orthorhombic VSe3 (Cmcm), P = 1 GPa; TPSS; density of states within about 0.2 eV of the Fermi energy 0.405 states/eV per atom